Calculated properties

Formula; Symmetry; Case; Functional; Result
ordered K0.2Li0.8Br; P21, monoclinic; -; r2SCAN+rVV10; "density 2.81 g/cm3; cohesive energy per atom 3.23 eV/atom"
Lu2Hf2S3; P-3m1, trigonal; no spin; PBE; "shear modulus μ 47 GPa; modulus of elasticity 122 GPa"
K2BaMo2O8; R-3m; -; r2SCAN+rVV10; formation energy per atom -2.54 eV/atom
FeIrF6; R-3, rhombohedral; -; r2SCAN with spin-orbit coupling in second variation; orbital magnetic moment of the most magnetic atom (r2SCAN) 0.035 μ_B